DFT results

HSE06 predicts that a neutral As vacancy defect (Vac$_\text{As}$) in Sc$_{6}$SiAs$_{2}$Se$_{3}$ in #12 (36-atom cell, from the pure elements) (remark: doubtful: it includes the strain energy of another functional's geometry) has a defect formation energy of 3.92 eV.
r2SCAN gives a neutral Ni vacancy defect (Vac$_\text{Ni}$) (6-fold site) in Al$_{3}$AgNi$_{2}$ in #156 (24-atom cell, from the pure elements) a defect formation energy of 1.59 eV.
HSE06 predicts that a neutral Ta vacancy in Ta2CrS6 in C2/m (36-atom cell, from the pure elements) (remark: doubtful: it includes the strain energy of another functional's geometry) has a defect formation energy of 4.25 eV.
r2SCAN predicts that a neutral Mg vacancy defect (Vac$_\text{Mg}$) (site 3 of 3) in In$_{6}$Mg$_{6}$Sr in #12 (26-atom cell, from the pure elements) (remark: doubtful) has a defect formation energy of 0.68 eV.
r2SCAN gives a neutral Zr vacancy defect (Vac$_\text{Zr}$) in AuCo$_{4}$Zr in #216 (24-atom cell, from the pure elements) a defect formation energy of 3.67 eV.
PBEsol predicts that a neutral Pd vacancy defect (Vac$_\text{Pd}$) (site 3 of 4) in BiCu$_{2}$Pd$_{9}$ in #123 (24-atom cell, from the pure elements) has a defect formation energy of 1.33 eV.
HSE06 predicts that neutral Hf on the Cu site (Hf$_\text{Cu}$) in InCuNiHf in #164 (32-atom cell, from the pure elements) (remark: doubtful: it includes the strain energy of another functional's geometry) has a defect formation energy of 2.37 eV.
PBEsol predicts that a neutral P-on-Se antisite (site 1 of 2) in La6AsP2Se3 in C2/m (36-atom cell, from the pure elements) has a defect formation energy of 0.94 eV.
PET-OMat-S (machine-learned potential) gives neutral interstitial H (H$_\text{i}$) in Pd$_{9}$MnCa$_{2}$ in #123 (24-atom cell, from the pure elements) a defect formation energy of -0.58 eV.
r²SCAN+D3(BJ)-ATM predicts that neutral Ge on the P site (Ge$_\text{P}$) in NaGeP in #156 (72-atom cell, from the pure elements) has a defect formation energy of 1.30 eV.
PBEsol gives a neutral Ga vacancy in CaGaSn in P63/mmc (36-atom cell, from the pure elements) a defect formation energy of 0.94 eV.
LDA predicts that a neutral H interstitial in Sc8As3Te4S in R-3m (32-atom cell, from the pure elements) (remark: doubtful: it includes the strain energy of another functional's geometry) has a defect formation energy of 0.15 eV.
PET-MAD-S 1.6 (machine-learned potential) gives neutral Cd on the Zn site (Cd$_\text{Zn}$) in ZnCd$_{5}$Se$_{2}$Te$_{4}$ in #156 (48-atom cell, from the pure elements) a defect formation energy of -0.03 eV.
MACE-MPA-0 (machine-learned potential) gives a neutral Ge interstitial in Y2Zn6Ge3 in P31m (33-atom cell, from the pure elements) a defect formation energy of 2.11 eV.
PBEsol predicts that a neutral Zn vacancy defect (Vac$_\text{Zn}$) (8-fold site) in SnZn$_{3}$Au$_{4}$Ca$_{2}$ in #115 (30-atom cell, from the pure elements) has a defect formation energy of 0.77 eV.
r2SCAN predicts that a neutral Ru vacancy defect (Vac$_\text{Ru}$) in RuFeLaGe$_{2}$ in #119 (25-atom cell, from the pure elements) (remark: doubtful: the cells may be in different spin or electronic states, so their differences needn't come from the stated change) has a defect formation energy of -0.28 eV.
r2SCAN predicts that a neutral Pt vacancy defect (Vac$_\text{Pt}$) (12-fold site) in Pt$_{3}$CaP in #12 (30-atom cell, from the pure elements) has a defect formation energy of 1.31 eV.
SevenNet-0 (machine-learned potential) predicts that a neutral B vacancy defect (Vac$_\text{B}$) in Al$_{3}$BP$_{2}$As$_{2}$ in #160 (32-atom cell, from the pure elements) has a defect formation energy of -0.23 eV.
r2SCAN gives a neutral Sn vacancy (site 1 of 5) in Ca3LaSn12 in P4/mmm (32-atom cell, from the pure elements) a defect formation energy of 0.62 eV.
PBEsol predicts that neutral Al on the Ga site (Al$_\text{Ga}$) (site 2 of 2) in AlGaP$_{2}$ in #25 (48-atom cell, from the pure elements) has a defect formation energy of -0.32 eV.
HSE06 gives a neutral P vacancy (site 3 of 6) in In4Ga3P6As in Cm (42-atom cell, from the pure elements) (remark: doubtful: it includes the strain energy of another functional's geometry) a defect formation energy of 3.74 eV.
PBEsol gives a neutral S vacancy defect (Vac$_\text{S}$) (next to 3 Cd and 1 Mg) in ZnCd$_{6}$MgS$_{8}$ in #111 (32-atom cell, from the pure elements) a defect formation energy of 2.78 eV.
MACE-MPA-0 (machine-learned potential) gives neutral interstitial H (H$_\text{i}$) in Ga$_{3}$NPAs in #156 (48-atom cell, from the pure elements) a defect formation energy of -0.79 eV.
r²SCAN+D4 gives neutral Cd on the Zn site (Cd$_\text{Zn}$) (next to 4 S) in Zn$_{2}$Cd$_{2}$S$_{3}$Se in #156 (32-atom cell, from the pure elements) (remark: doubtful: it includes the strain energy of another functional's geometry) a defect formation energy of 0.18 eV.
r2SCAN predicts that a neutral Cu vacancy defect (Vac$_\text{Cu}$) in quadruple perovskite Cu$_{3}$Fe$_{4}$YO$_{12}$ in #204 (40-atom cell, from the pure elements) (remark: doubtful) has a defect formation energy of 2.51 eV.
PBEsol+D3(BJ) gives a neutral Te-on-Se antisite (site 1 of 4) in Cd6SSe4Te in Cm (36-atom cell, from the pure elements) (remark: doubtful: it includes the strain energy of another functional's geometry) a defect formation energy of 0.52 eV.
MACE-MPA-0 (machine-learned potential) gives a neutral O vacancy defect (Vac$_\text{O}$) (next to 2 Bi) in Bi$_{3}$ScBa$_{4}$O$_{12}$ in #229 (40-atom cell, from the pure elements) a defect formation energy of 1.99 eV.
PBEsol predicts that a neutral In vacancy defect (Vac$_\text{In}$) (site 3 of 5) in GaIn$_{5}$P$_{3}$As$_{3}$ in #8 (36-atom cell, from the pure elements) has a defect formation energy of 3.65 eV.
HSE06 gives neutral interstitial O (O$_\text{i}$) in AuSrAs in #187 (36-atom cell, from the pure elements) (remark: doubtful: it includes the strain energy of another functional's geometry) a defect formation energy of -2.01 eV.
LDA gives a neutral Ge vacancy defect (Vac$_\text{Ge}$) (4-fold site) in AlNi$_{4}$Sr$_{2}$Ge$_{3}$ in #115 (30-atom cell, from the pure elements) (remark: doubtful: it includes the strain energy of another functional's geometry) a defect formation energy of 3.18 eV.
SevenNet-0 (machine-learned potential) predicts that a neutral Mn vacancy defect (Vac$_\text{Mn}$) in BiPd$_{5}$Mn in #123 (28-atom cell, from the pure elements) has a defect formation energy of 1.82 eV.
optB88-vdW gives neutral interstitial H (H$_\text{i}$) in IrSrSi in #129 (24-atom cell, from the pure elements) a defect formation energy of -0.79 eV.